Computed values

trirutile CoTa<sub>2</sub>O<sub>6</sub>
functional: r2SCAN+U with the gap of HSE06, with independent particles
imaginary part of the film's refractive index at 365 nm: 0.00
thin-film refractive index (n) at λ = 365 nm: 2.45

Fe3Pt4Ga (Pmmm)
functional: r2SCAN, with independent particles
imaginary part of the film's refractive index at 365 nm: 3.06
thin-film refractive index (n) at λ = 365 nm: 2.45

CaLa<sub>4</sub>Si<sub>3</sub>O<sub>13</sub> (P6<sub>3</sub>)
functional: r2SCAN with the gap of HSE06, with independent particles
imaginary part of the film's refractive index at 365 nm: 0.00
thin-film refractive index (n) at λ = 365 nm: 1.89

Sc5SbSe4 (Immm)
functional: r2SCAN, with independent particles
imaginary part of the film's refractive index at 365 nm: 1.24
thin-film refractive index (n) at λ = 365 nm: 2.33

LiNb<sub>2</sub>O<sub>5</sub> (Cc)
functional: r2SCAN with the gap of HSE06, with independent particles
imaginary part of the film's refractive index at 365 nm: 0.04
thin-film refractive index (n) at λ = 365 nm: 1.86

Na<sub>2</sub>TeO<sub>3</sub> (P2<sub>1</sub>/c)
functional: r2SCAN with the gap of HSE06, with independent particles
imaginary part of the film's refractive index at 365 nm: 0.00
thin-film refractive index (n) at λ = 365 nm: 2.02

Hf3Ti2Al3 (P63/mcm)
functional: r2SCAN, with independent particles
imaginary part of the film's refractive index at 365 nm: 2.31
thin-film refractive index (n) at λ = 365 nm: 2.18

TiPt<sub>2</sub> (I4/mmm)
functional: r2SCAN, with independent particles
imaginary part of the film's refractive index at 365 nm: 4.10
thin-film refractive index (n) at λ = 365 nm: 3.06

HfGeSe (P4/nmm)
functional: r2SCAN, with independent particles
imaginary part of the film's refractive index at 365 nm: 2.02
thin-film refractive index (n) at λ = 365 nm: 3.57

antiperovskite Co<sub>3</sub>InN
functional: r2SCAN, with independent particles
imaginary part of the film's refractive index at 365 nm: 1.96
thin-film refractive index (n) at λ = 365 nm: 3.02

Sc<sub>2</sub>Pd<sub>3</sub>Si<sub>2</sub> (Pbam)
functional: r2SCAN, with independent particles
imaginary part of the film's refractive index at 365 nm: 2.38
thin-film refractive index (n) at λ = 365 nm: 2.58

TiCrRh<sub>2</sub>B<sub>2</sub> (P-62m)
functional: r2SCAN, with independent particles
imaginary part of the film's refractive index at 365 nm: 3.26
thin-film refractive index (n) at λ = 365 nm: 2.95

MoO(PO<sub>4</sub>) (P4/n)
functional: r2SCAN+rVV10 with the gap of HSE06, with independent particles
imaginary part of the film's refractive index at 365 nm: 0.22
thin-film refractive index (n) at λ = 365 nm: 2.08

AlV<sub>3</sub>O<sub>9</sub> (C2/c)
functional: r2SCAN+U with the gap of HSE06, with independent particles
imaginary part of the film's refractive index at 365 nm: 0.00
thin-film refractive index (n) at λ = 365 nm: 2.30

RhAu<sub>7</sub> (Fm-3m)
functional: r2SCAN, with independent particles
imaginary part of the film's refractive index at 365 nm: 2.26
thin-film refractive index (n) at λ = 365 nm: 1.54

GdPdBi (F-43m)
functional: r2SCAN with the gap of HSE06, with independent particles
imaginary part of the film's refractive index at 365 nm: 2.09
thin-film refractive index (n) at λ = 365 nm: 3.08

Cu<sub>6</sub>Mn<sub>9</sub>O<sub>20</sub> (Cm)
functional: r2SCAN+U with the gap of HSE06, with independent particles
imaginary part of the film's refractive index at 365 nm: 1.08
thin-film refractive index (n) at λ = 365 nm: 2.24

orthorhombic YNiO<sub>3</sub> perovskite
functional: r2SCAN, with independent particles
imaginary part of the film's refractive index at 365 nm: 1.02
thin-film refractive index (n) at λ = 365 nm: 1.88

Co2Ni4Cu (I4/mmm)
functional: r2SCAN, with independent particles
imaginary part of the film's refractive index at 365 nm: 3.24
thin-film refractive index (n) at λ = 365 nm: 1.62

SrVO<sub>2</sub>(PO<sub>4</sub>) (P2<sub>1</sub>/c)
functional: r2SCAN with the gap of HSE06, with independent particles
imaginary part of the film's refractive index at 365 nm: 0.00
thin-film refractive index (n) at λ = 365 nm: 2.09

Ba<sub>6</sub>Ni<sub>25</sub>S<sub>27</sub> (Pm-3m)
functional: r2SCAN, with independent particles
imaginary part of the film's refractive index at 365 nm: 0.83
thin-film refractive index (n) at λ = 365 nm: 1.90

stannite Cu<sub>2</sub>CdGeSe<sub>4</sub> (I-42m)
functional: r2SCAN+rVV10 with the gap of HSE06, with independent particles
imaginary part of the film's refractive index at 365 nm: 0.84
thin-film refractive index (n) at λ = 365 nm: 2.94

Ba2CaO3 (P-3m1)
functional: r2SCAN with the gap of HSE06, with independent particles
imaginary part of the film's refractive index at 365 nm: 0.00
thin-film refractive index (n) at λ = 365 nm: 2.06

Sr<sub>7</sub>Pt<sub>3</sub> (P6<sub>3</sub>mc)
functional: r2SCAN, with independent particles
imaginary part of the film's refractive index at 365 nm: 1.57
thin-film refractive index (n) at λ = 365 nm: 1.87

RbInW<sub>2</sub>O<sub>8</sub> (P-3m1)
functional: r2SCAN with the gap of HSE06, with independent particles
imaginary part of the film's refractive index at 365 nm: 0.00
thin-film refractive index (n) at λ = 365 nm: 1.78

Fe<sub>4</sub>Ti<sub>2</sub>O<sub>9</sub> (P1)
functional: r2SCAN+U with the gap of HSE06, with independent particles
imaginary part of the film's refractive index at 365 nm: 0.39
thin-film refractive index (n) at λ = 365 nm: 2.81

CuAuS<sub>3</sub> (C2/c)
functional: r2SCAN, with independent particles
imaginary part of the film's refractive index at 365 nm: 1.14
thin-film refractive index (n) at λ = 365 nm: 2.63

ScMn<sub>2</sub>Pd<sub>9</sub> (P4/mmm)
functional: r2SCAN, with independent particles
imaginary part of the film's refractive index at 365 nm: 2.75
thin-film refractive index (n) at λ = 365 nm: 2.24

Hf<sub>2</sub>Te (P6<sub>3</sub>/mmc)
functional: r2SCAN, with independent particles
imaginary part of the film's refractive index at 365 nm: 2.72
thin-film refractive index (n) at λ = 365 nm: 3.15

Ti<sub>3</sub>Co<sub>4</sub>Cu (R-3m)
functional: r2SCAN, with independent particles
imaginary part of the film's refractive index at 365 nm: 3.68
thin-film refractive index (n) at λ = 365 nm: 3.27

LaCuO<sub>3</sub> (Pm-3m)
functional: r2SCAN+U with the gap of HSE06, with independent particles
imaginary part of the film's refractive index at 365 nm: 2.34
thin-film refractive index (n) at λ = 365 nm: 1.75

ziesite (Cu<sub>2</sub>V<sub>2</sub>O<sub>7</sub>)
functional: r2SCAN+U with the gap of HSE06, with independent particles
imaginary part of the film's refractive index at 365 nm: 0.00
thin-film refractive index (n) at λ = 365 nm: 2.39